First-principles data

Formula & Symmetry & Theory & ΔH_mix relative to BaCdS2O8 (R-3) and BaCdSe2O8 (R-3) [meV/atom] \\
\hline
Ba2Cd2SeS3O16 & P1 & DFT (r2SCAN) & 2.060 \\
BaCdSeSO8 & P1 & DFT (r2SCAN) & 3.056 \\